First-principles data

With PBEsol on HSE06 geometries, we obtain for Ir on Ga's site in InGaZnO4 [P2/m] (Ga and Zn ordered in rows, charge +1, spin 1/2, about Cs symmetry, nucleus: In with 6 O at 2.16 to 2.23 Å, 5.0 Å from the atom with the most spin, mean of 2 alike) (remark: the isotropic part lacks core polarization) an isotropic hyperfine coupling constant a<sub>iso</sub> for ¹¹⁵In of 8.16 MHz and a ¹¹⁵In dipolar hyperfine coupling T (A∥ = A<sub>iso</sub> + 2T) of 0.22 MHz.
Calculations on Ti on In's site next to a vacancy of In in bixbyite In2O3 [Ia-3] (charge -1, spin 1/2, on the In site with 6 O at a mean 2.18 Å and the In site with 6 O at a mean 2.19 Å, about C1 symmetry, nucleus: In with 6 O at 2.16 to 2.20 Å, 2.2 Å from the atom with the most spin) with DFT-HSE06 (remark: this charge is never the stable one; the isotropic part lacks core polarization) yield an isotropic hyperfine coupling constant a<sub>iso</sub> for ¹¹⁵In of -160 MHz and a ¹¹⁵In dipolar hyperfine coupling T (A∥ = A<sub>iso</sub> + 2T) of -0.72 MHz.
With r2SCAN on HSE06 geometries, we obtain for a vacancy of In next to a vacancy of P in zinc-blende InP [F-43m] (charge -1, spin 1/2, about C3v symmetry, nucleus: In with 4 P at 2.55 to 2.58 Å, 4.06 Å from the atom with the most spin, mean of 3 alike) (remark: this charge is never the stable one; the isotropic part lacks core polarization; in a test radical the isotropic part was over 25% off the all-electron value) an isotropic hyperfine coupling constant a<sub>iso</sub> for ¹¹⁵In of 48.6 MHz and a ¹¹⁵In dipolar hyperfine coupling T (A∥ = A<sub>iso</sub> + 2T) of 3.71 MHz.
Calculations on In on a lattice site next to B on a lattice site in Si (charge -1, spin 1/2, about C3v symmetry, nucleus: In with 1 B at 2.46 Å and 3 Si at 2.56 Å, part of the defect, 2.46 Å from the atom with the most spin) with DFT-HSE06 (remark: the isotropic part lacks core polarization) yield an isotropic hyperfine coupling constant a<sub>iso</sub> for ¹¹⁵In of -18.3 MHz and a ¹¹⁵In dipolar hyperfine coupling T (A∥ = A<sub>iso</sub> + 2T) of 86.6 MHz.